Calculated properties

Crystal & Case & Method & Remark & Result \\
\hline
cubic Y$_2$O$_3$ & V$_{O}$–V$_{Y}$ center, charge 0, spin 1/2, on the Y site with 6 O at a mean 2.28 Å, about C1 symmetry, nucleus: Y with 6 O at 2.21 to 2.36 Å, 2.34 Å from the atom with the most spin & hybrid DFT (HSE06) & this charge is never the stable one & net unpaired spin inside the atomic Voronoi polyhedron -0.007 electrons; s-projected spin magnetization within the atom's PAW sphere -0.001 electrons; integrated p spin density inside the atomic PAW sphere -0.004 electrons; d-projected spin magnetization within the atom's PAW sphere -0.009 electrons; f-electron spin density integrated over the atomic PAW sphere 0.001 electrons \\
beta-Ga$_2$O$_3$ & Ca$_{Ga}$–Ge$_{Ga}$ center, charge +1, spin 1/2, on the Ga site with 4 O at a mean 1.84 Å and the Ga site with 6 O at a mean 2.00 Å, about C1 symmetry, nucleus: Ca with 6 O at 2.18 to 2.31 Å, part of the defect, 2.31 Å from the atom with the most spin & PBEsol on HSE06 geometries & the isotropic part lacks core polarization & A$_{iso}$(⁴³Ca) 1.68 MHz; anisotropic ⁴³Ca hyperfine constant b (A∥ = a + 2b) -0.12 MHz \\
bare Cu(111) & Cl atom (bonded to 3 Cu of the surface; one of 2 alike) of the adsorbed product of the step WCl4* → WCl3* + Cl* (earlier: WCl5 dissociates at its bond to Cl), coverage 1.14 per nm² & RPBE ΔSCF on r²SCAN+rVV10 geometries & not checked against measurements; the product may have lower forms & BE(Cl 2p3/2) + Φ(adsorbate-free surface) − BE(Cl 2p3/2, Cl bonded to H in HCl gas) -4.44 eV \\
a-Si$_2$N$_2$O slab carrying 1.7 NH$_2$, 3.4 OH and 3.4 NH per nm² of surface & etch step (*N)(*O)2SiF + HF(g) + NH3(g) → (*N)(*O)SiF2 + *OH + NH3(g) (HF breaking the Si-O back bond, with NH3 as the proton's relay), initial Si coordination: F 1.59, O 1.62, O 1.62, N 1.70 Å, 1.62 Å bond broken, cell area 1.18 nm² & RPBE//r²SCAN+rVV10 & r2SCAN+rVV10 missed its lab check on barriers; a higher saddle may lie on the way; a proton is already shared or passed in the adsorbed state; its edge-sharing tetrahedra may be unusually reactive; one patch of a glass that a learned potential made; one site of one small amorphous model; the saddle covers only a later part of the step; the surface is metastable, as it has a lower form & E(TS) − E(adsorbed reactants) 0.99 eV; effective barrier (largest energy rise from an earlier to a later state along the pathway, including desorption) 0.99 eV \\
fluorinated anatase TiO$_2$(101), with 5.2 terminal F and 5.2 bridging F per nm² & O atom (in Cl2MoO2; bonded to Mo, and to 2 Ti of the surface) of reacted MoO2Cl2 (turned into Cl2FMoO2 (with F from the slab, on F and Ti)), adsorbed at an areal density of 0.86/nm² & r²SCAN on r²SCAN+rVV10 geometries & other products may be lower & Bader atomic charge q(O) in the electronic ground state -1.14 e; final-state partial charge on O from Bader analysis, including the charge of the core hole -0.76 e; core-hole-induced increase in the adsorbate's Bader electron count (overestimates CT) 0.40 \\
oxygen vacancy (V_O) in the vicinity of the HfO$_2$/Ge(001) interface & 0.4 Å deep in a-HfO$_2$ from interface 1 (top (001) surface of Ge) & TASK & one site in one model; one charge is only metastable; a nearby site is lower; a lower state of another sort isn't counted; includes a wider rearrangement of the stack; a lower structure may be missing; a broken-symmetry spin state; the same calculation in HSE06 missed its lab check & thermodynamic charge-state transition energy (+2/0) from the top of the germanium valence band -0.40 eV \\
TiN(111) where the next N layer is entirely NH & reaction N-H* + TiI4 → N-TiI3* + HI (first ligand exchange), 0.93 nm² surface cell & r²SCAN+rVV10 & - & bond distance of the new Ti-N bond in the product state 2.07 Å \\
β-Si3N4(0001) with 6.0 NH2 and 6.0 NH per nm² & band of the rock of CH3 bonded to N (the lower in wavenumber of 2 such; one mode per cell) at the reacting site after the step N-Hf(NH2)(NEtMe)2* + NH3 → N-Hf(NH2)2(NEtMe)* + HNEtMe (earlier: Hf(NEtMe)4 binds at N-H and loses NEtMe as HNEtMe, then NH3 replaces the grafted group's NEtMe with NH2, releasing HNEtMe), 1.5 nm² cell & r²SCAN+rVV10 & not checked against measurements; the product may have lower forms & I$_{IR}$ per cell (E ⊥ surface) 0.1 km/mol \\